[RPBE] Sn adatom on Cu(110) (remark: the same calculation in r2SCAN+rVV10 missed its lab check on barriers): minimum activation energy for surface diffusion by hopping = 0.227 eV, ΔE_hop, second easiest direction = 1.070 eV, exchange diffusion barrier with a surface atom = 0.292 eV
[PBEsol] lone Al atom adsorbed on Mo(110) with both in-plane lattice constants expanded by 3% (remark: not checked against measurements): minimum activation energy for surface diffusion by hopping = 0.468 eV
[PBEsol] a single Cl adatom on Ir(110) (remark: the same calculation in r2SCAN+rVV10 missed its lab check on barriers; a lower route may have been missed): minimum activation energy for surface diffusion by hopping = 0.383 eV
[HSE06//r²SCAN+rVV10] single F adatom on monolayer MoSe2 (remark: the same calculation in r2SCAN+rVV10 missed its lab check on barriers): minimum activation energy for surface diffusion by hopping = 0.542 eV